DFT results

According to PBE0-D3(BJ)//ωB97X-D3(BJ), the gas-phase dissociative ionization e⁻ + AlMe3(NH3) → AlMe2(NH3)⁺ + CH3 + 2 e⁻ (remark: not checked against measurements) has a thermochemical onset at 0 K of 8.46 eV.
According to CCSD(T)//ωB97X-D3(BJ), the dipolar dissociation (DD) channel e⁻ + OsS2 → S⁻ + [OsS]⁺ + e⁻ (gas phase) (remark: not checked against measurements; some of this molecule's thresholds have a large triples correction; a ground state's spin is unsure) has a thermochemical onset at 0 K of 11.19 eV.
According to ωB97M-V//ωB97X-D3(BJ), the gas-phase ion-pair formation e⁻ + SiF3(Me-amd) → SiF2(Me-amd)⁺ + F⁻ + e⁻ (Me-amd: N,N'-dimethylacetamidinato) (remark: not checked against measurements) has a thermochemical onset at 0 K of 8.33 eV.
According to r²SCAN-D4//ωB97X-D3(BJ), the gas-phase dissociative ionization e⁻ + NEtMe2 → CH2NMe2 + CH3⁺ + 2 e⁻ (parent molecule: ethyldimethylamine) has a thermochemical onset at 0 K of 13.21 eV.
According to ωB97M-V//ωB97X-D3(BJ), the gas-phase dissociative ionization e⁻ + 1-C6H12 → CH3CH2CHCH2CHCH2 + H⁺ + 2 e⁻ (parent molecule: 1-hexene) has a thermochemical onset at 0 K of 17.65 eV.
According to B2GP-PLYP-D3(BJ)//ωB97X-D3(BJ), the gas-phase dissociative electron attachment e⁻ + HfCp2Me2 → HfCpMe2⁻ + Cp (remark: not checked against measurements) has a thermochemical onset at 0 K of 4.30 eV.
At the PBE0-D3(BJ)//ωB97X-D3(BJ) level, ZrCl3(OH2)⁻ formation by electron attachment to gas-phase ZrCl4(OH2) with loss of a neutral chlorine atom (remark: not checked against measurements; a ground state's spin is unsure) shows a thermochemical onset at 0 K of 3.81 eV.
At the r²SCAN-D4//ωB97X-D3(BJ) level, the gas-phase dissociative ionization e⁻ + InF(NH2) → InF + NH2⁺ + 2 e⁻ (remark: not checked against measurements) shows a thermochemical onset at 0 K of 11.97 eV.
At the B2GP-PLYP-D3(BJ)//ωB97X-D3(BJ) level, the gas-phase dissociative electron attachment e⁻ + C2F3Br → CFBr + CF2⁻ (parent molecule: bromotrifluoroethylene) (remark: not checked against measurements) shows a thermochemical onset at 0 K of 3.43 eV.
According to r²SCAN-D4//ωB97X-D3(BJ), IrF⁻ formation by electron attachment to gas-phase IrOF with loss of a neutral oxygen atom (remark: not checked against measurements) has a thermochemical onset at 0 K of 4.26 eV.
According to ωB97M-V//ωB97X-D3(BJ), the gas-phase ion-pair formation e⁻ + ReO3Me → ReO3⁻ + CH3⁺ + e⁻ (remark: not checked against measurements) has a thermochemical onset at 0 K of 9.57 eV.
According to r²SCAN-D4//ωB97X-D3(BJ), the gas-phase electron–SiFCl collision process yielding the SiF⁺ fragment ion, a neutral Cl atom and 2 free electrons (remark: not checked against measurements) has a thermochemical onset at 0 K of 12.22 eV.
According to r²SCAN-D4//ωB97X-D3(BJ), the gas-phase DEA channel Re(OH)3 + e⁻ → Re(OH)2 + OH⁻ (remark: not checked against measurements; includes a large, rough spin-orbit shift; a ground state's spin is unsure) has a thermochemical onset at 0 K of 2.75 eV.
According to B2GP-PLYP-D3(BJ)//ωB97X-D3(BJ), the gas-phase dissociative ionization e⁻ + ZrMeF → ZrF + CH3⁺ + 2 e⁻ (remark: not checked against measurements; a ground state's spin is unsure; spin-contaminated) has a thermochemical onset at 0 K of 12.69 eV.
According to r²SCAN-D4//ωB97X-D3(BJ), the gas-phase electron–RuH2(PF3)3 collision process yielding the RuH(PF3)3⁺ fragment ion, a neutral H atom and 2 free electrons (remark: not checked against measurements) has a thermochemical onset at 0 K of 10.26 eV.
According to B2GP-PLYP-D3(BJ)//ωB97X-D3(BJ), the gas-phase dissociative ionization e⁻ + ZnEt(OiPr) → ZnEt⁺ + OiPr + 2 e⁻ (remark: not checked against measurements) has a thermochemical onset at 0 K of 10.74 eV.
At the B2GP-PLYP-D3(BJ)//ωB97X-D3(BJ) level, the gas-phase electron-impact dissociative ionization e + TiF4(AsH3) → TiF4⁺ + AsH3 + 2e (remark: not checked against measurements) shows a thermochemical onset at 0 K of 14.61 eV.
According to CCSD(T)//ωB97X-D3(BJ), the gas-phase ion-pair formation e⁻ + Al(vinyl)2 → Al(vinyl)⁺ + C2H3⁻ + e⁻ (remark: not checked against measurements) has a thermochemical onset at 0 K of 9.45 eV.
At the ωB97M-V//ωB97X-D3(BJ) level, the dissociative attachment process e + CHClBr → H⁻ + CClBr in the gas phase (remark: not checked against measurements) shows a thermochemical onset at 0 K of 2.91 eV.
According to B2GP-PLYP-D3(BJ)//ωB97X-D3(BJ), the gas-phase dissociative ionization e⁻ + SeH(NMe2) → SeH + NMe2⁺ + 2 e⁻ (remark: not checked against measurements; a ground state's spin is unsure; the ion is taken intact, though it has a lower isomer) has a thermochemical onset at 0 K of 10.81 eV.
At the ωB97M-V//ωB97X-D3(BJ) level, the gas-phase electron–CBr3I collision process yielding the CBr2I⁺ fragment ion, a neutral Br atom and 2 free electrons shows a thermochemical onset at 0 K of 9.88 eV.
At the ωB97M-V//ωB97X-D3(BJ) level, the gas-phase dissociative ionization e⁻ + Nb(NtBu)(OH)3 → Nb(OH)3⁺ + NtBu + 2 e⁻ (remark: not checked against measurements) shows a thermochemical onset at 0 K of 11.85 eV.
According to CCSD(T)//ωB97X-D3(BJ), the gas-phase dissociative electron attachment e⁻ + TiCl3(NHMe) → TiCl3⁻ + NHMe (remark: not checked against measurements; a large triples correction) has a thermochemical onset at 0 K of 1.54 eV.
At the CCSD(T)//ωB97X-D3(BJ) level, the gas-phase ion-pair formation e⁻ + Si(O)Me → SiO⁻ + CH3⁺ + e⁻ (remark: not checked against measurements) shows a thermochemical onset at 0 K of 10.60 eV.
According to PBE0-D3(BJ)//ωB97X-D3(BJ), the dipolar dissociation (DD) channel e⁻ + GeCl3 → Cl⁻ + [GeCl2]⁺ + e⁻ (gas phase) (remark: not checked against measurements) has a thermochemical onset at 0 K of 8.54 eV.
At the PBE0-D3(BJ)//ωB97X-D3(BJ) level, the gas-phase dissociative ionization e⁻ + SeCl(OiPr) → SeCl⁺ + OiPr + 2 e⁻ (remark: not checked against measurements) shows a thermochemical onset at 0 K of 11.58 eV.
According to CCSD(T)//ωB97X-D3(BJ), the dissociative attachment process e + RuI4 → I⁻ + RuI3 in the gas phase (remark: not checked against measurements) has a thermochemical onset at 0 K of -1.21 eV.
At the ωB97M-V//ωB97X-D3(BJ) level, the gas-phase dissociative electron attachment e⁻ + ZnMe(NMe2) → Zn(NMe2) + CH3⁻ (remark: not checked against measurements) shows a thermochemical onset at 0 K of 3.22 eV.
According to CCSD(T)//ωB97X-D3(BJ), the gas-phase dissociative ionization e⁻ + GaCpMe → GaMe⁺ + Cp + 2 e⁻ (remark: not checked against measurements) has a thermochemical onset at 0 K of 9.13 eV.
According to B2GP-PLYP-D3(BJ)//ωB97X-D3(BJ), the gas-phase dissociative electron attachment e⁻ + Al(vinyl) → Al + C2H3⁻ (remark: not checked against measurements) has a thermochemical onset at 0 K of 2.81 eV.
According to CCSD(T)//ωB97X-D3(BJ), the gas-phase DEA channel FSO3H + e⁻ → SO2F + OH⁻ (parent molecule: fluorosulfonic acid) (remark: not checked against measurements) has a thermochemical onset at 0 K of 2.16 eV.
According to r²SCAN-D4//ωB97X-D3(BJ), the dissociative attachment process e + CrCl3 → Cl⁻ + CrCl2 in the gas phase (remark: not checked against measurements) has a thermochemical onset at 0 K of -0.28 eV.